crystal  space group  theory  result
PdC10N2H10Cl6  #2  r2SCAN+rVV10  electron effective mass m_e* at 17° to [1−1−1] 2.7 m_e; electron effective mass at 10° from the b axis 3.2 m_e; electron effective mass m_e* at 14° to [101] 33 m_e
Ba3MgSn  #14  r2SCAN  average Bader charge of Ba 0.99 e; average Bader charge of Mg -0.67 e; average Bader charge of Sn -2.30 e